| Formula | Space group | Case | Method | Remark | Result |
|---|---|---|---|---|---|
| (101)-oriented alpha-cristobalite SiO<sub>2</sub> with 4.9 Q3 Si-OH surface sites per nm² | - | band of the O-H stretch of weakly hydrogen-bonded OH bonded to Si (the lower in wavenumber of 2 such; one mode per cell) at the reacting site before the step O-H* + Hf(OEt)4 → O-Hf(OEt)3* + EtOH, 1.6 nm² surface cell | rev-vdW-DF2 | such values missed their lab check in r2SCAN+rVV10 | harmonic frequency 3540 cm^-1 |
| monoclinic ZrO<sub>2</sub> | - | Cl<sub>O</sub>-H<sub>i</sub> pair, charge +1, spin 1/2, on the O site with 3 Zr at a mean 2.09 Å, about C1 symmetry, nucleus: H with 1 O at 0.97 Å and 1 Zr at 2.39 Å, part of the defect, 2.7 Å from the atom with the most spin | r2SCAN on HSE06 geometries | this charge is never the stable one | ¹H Fermi contact coupling 2.38 MHz; ¹H dipolar hyperfine coupling T (A∥ = a<sub>iso</sub> + 2T) 2.58 MHz; atomic spin population (Voronoi partitioning) 0.033 electrons |
| Ru | #194 | periodically ordered alloy containing 1 Be_Ru per 16 Ru lattice sites, neutral Ru<sub>15</sub>Be supercell, space group P-6m2, uniaxial tension along [0001], all other stress components relaxed | DFT (r2SCAN) | not checked against measurements; run without spin, though a magnetic state lies lower at the highest stress; earlier instabilities weren't tested; the pure host has one before its peak | ideal tensile strength (first maximum of the true stress) 33.5 GPa; engineering tensile strain at peak stress 12.5 %; change in ideal tensile strength relative to the pure host -26.2 % |
| oxygen vacancy (V_O) close to the interface between amorphous ZrO<sub>2</sub> and amorphous SiO<sub>2</sub> | - | 2.7 Å deep in the a-SiO<sub>2</sub> layer measured from interface 2, bonded to 2 Si | TASK | one site in one model; not converged with the cell's size; the same calculation in HSE06 missed its lab check | effective U for charge state +1 -1.24 eV |
| 4H-SiC | - | As<sub>Si</sub>-Cl<sub>C</sub> pair, on h-site C and h-site Si, spin moment 0 μB for charge +2 and 1 μB for charge +1, metastable state at charge +2 | hybrid DFT (HSE06) | depends on the cell's size; such energies were too low in their lab check | vertical emission energy for radiative capture of an electron by the defect in charge state +2 0.61 eV; vertical photoionization energy for electron emission from charge state +1 1.55 eV; vertical PL energy, valence band hole captured by the defect at q = +1 1.59 eV; vertical excitation energy from the VBM to the defect level, initial charge state +2 2.53 eV |
| transition state 2 of the SiF<sub>3</sub>-OSi(OH)<sub>3</sub> + HF<sub>2</sub>⁻ reaction in aqueous solution (Si–O scission, cluster model of SiO<sub>2</sub>) | - | 4 further explicit waters, etchant at 1 mol/L, associative path; at this point: Si-F forms and H transfer | ωB97M-V/SMD//B3LYP-D4 | - | Wiberg bond order (WBO) of the silicon–oxygen bond to the leaving group 0.64; central Si atomic charge (IAO) 2.02 e; IAO charge on the leaving O -1.04 e; forming-bond Si–F Wiberg index 0.10 |
| uncovered Ta(110) surface | - | reaction F* + BF2* → BF3 (ligand's removal by a reducing agent's fragment; following BF3 → BF2* + F*; the grafted B is bonded to three Ta of the surface), 1.23 nm² supercell | RPBE//r2SCAN+rVV10 | not checked against measurements | forward activation energy 0.63 eV; reverse reaction barrier relative to the adsorbed product state 0.11 eV |
| subsurface interstitial H under the Si-terminated C49-TiSi<sub>2</sub>(021) surface | - | axes a < c < b, the most weakly bound atom of an adsorbed layer of 9.8 H atoms/nm² (8 per cell), with the others left on the surface, most stable site 2.37 to 4.73 Å deep | rev-vdW-DF2 | the real surface would probably be partly covered by its own adatoms; metastable, as a structure with another adatom moved lies lower | largest H-induced displacement of a host atom (all H atoms in the cell combined) 0.50 Å; lattice distortion energy of the host per cell, induced by all H atoms together 1.13 eV |
| SiHI<sub>3</sub>_ad → SiHI<sub>2</sub>_ad + I_ad on the (010) facet of ScSi terminated by both Sc and Si (axis lengths c < a < b) | - | - | harmonic transition-state theory on r2SCAN+rVV10//rev-vdW-DF2 | the same calculation in rev-vdW-DF2 missed its lab check on barriers; it probably has a faster way to split; no saddle, as the path falls straight to the products; a reactant or product has no intact minimum | log₁₀(k_−1/s⁻¹), reverse step, per site with θ = 1 for each reacting adsorbate, T = 300 °C 8.4 |
| polar orthorhombic ZrO<sub>2</sub> (space group Pca2_1) with 6.25% of the cations replaced by Y and 6.25% by V | - | zero stress, single Zr<sub>28</sub>Y<sub>2</sub>V<sub>2</sub>O<sub>64</sub> SQS, lowest-energy unconstrained switching path found, 32 f.u. reversed | HSE06 on r2SCAN+rVV10 geometries | - | calculated band gap (at the transition state) 3.65 eV |
| transition state 2 of the aqueous-phase Zr(OH)<sub>3</sub>-OZr(OH)<sub>3</sub> + HF reaction (Zr–O scission, cluster model of ZrO<sub>2</sub>) | - | 2 further explicit waters, etchant at 1 mol/L, a path on which the metal first binds the new group; at this point: H transfer | ωB97M-V/SMD//B3LYP-D4 | - | Wiberg bond order (WBO) of the zirconium–oxygen bond to the leaving group 0.47; central Zr atomic charge (IAO) 1.79 e; IAO charge on the leaving O -0.86 e |
| hydroxylated m-HfO<sub>2</sub> ((-111)) with surface densities of 2.3 terminal OH, 2.3 bridging OH and 2.3 H<sub>2</sub>O per nm² | - | reaction O-H* + Zr(NMe2)4 → O-Zr(NMe2)3* + HNMe2 (first ligand exchange), 1.31 nm² supercell | r2SCAN+rVV10 | other bonds change too | TS distance between the H and N atoms that become bonded 1.40 Å; TS distance between the Zr and O atoms that become bonded 2.24 Å; TS bond length of the O–H bond that is cleaved 1.11 Å; TS bond length of the Zr–N bond that is cleaved 2.16 Å; lower bound on the TS imaginary frequency 83 cm^-1 |
| an N dangling bond (backed by two Si) with Se in place of the N near the interface of SiO2 on Si3N4 | - | 4.4 Å into the amorphous Si3N4 from interface 1 | hybrid DFT (HSE06) | one site in one model; this method missed its lab check | A<sub>iso</sub>(77Se) of the atom with the highest spin population, q = +1 80.6 MHz |
| ZnGaInO<sub>4</sub> | #10 | Zn<sub>Ga</sub>-Va<sub>Ga</sub> pair, ordered cations, spin moment of 3 μB in the +1 charge state and 2 μB in the 0 charge state, with the +1 state in a metastable geometry | HISS | the same atoms are lower as another defect | generalised configuration coordinate offset ΔQ between the +1 and 0 charge states 4.22 amu^½ Å; max. atomic displacement, +1/0 0.31 Å |
| Cu(100) (clean) | - | band of the rock of CH3 bonded to N (mixed with the antisymmetric N-C stretch of CH3 bonded to N; the 4th highest in wavenumber of 4 such; one mode per cell) at the reacting site after the step SiMe3(NMe2) → SiMe3* + NMe2*, 1.0 nm² surface cell | rev-vdW-DF2 | not checked against measurements; the product may have lower forms | IR intensity per cell with the field normal to the surface 0.0 km/mol |
| atomic N on the Si/Ti-terminated Ti5Si3(0001) surface | - | 2.1 N atoms/nm², most stable site | RPBE on rescaled rev-vdW-DF2 geometries | the same calculation in rev-vdW-DF2 missed its lab check on pure metals | adsorption energy of N relative to gas-phase NH<sub>3</sub> − 3/2 H<sub>2</sub> (negative = exothermic) -1.27 eV |